DFT results

With r²SCAN + spin-orbit coupling, we obtain for holes in Ca3 H2 Sn1 (Cmcm) (remark: The undoped crystal's own electrons and holes change the coefficient by 10 μV/K or more up to 10¹⁹ per cm³ at 600 K and up to 10²⁰ at 900 K, and the second set's often at heavier doping and lower temperature too. Those values, of which some even have their sign reversed, hang on the gap, and on giving electrons and holes the same relaxation time. r2SCAN usually makes a gap too narrow. HSE06 gives these bands a gap of 0.51 eV) a (S²σ/τ)_max at T = 300 K of 8.3 ×10¹⁰ W/(m K² s), a (S²σ/τ)_max at T = 600 K of 21 ×10¹⁰ W/(m K² s) and a (S²σ/τ)_max at T = 900 K of 31 ×10¹⁰ W/(m K² s).